DFT results

Within GAM, an Al-for-Cu substitution (Al_Cu) (4-fold site) in alpha-copper(II) orthovanadate (1 in 6) is found to have a total spin moment per cell of 4 Bohr magnetons and a maximum site-projected spin moment of 0.512 Bohr magnetons.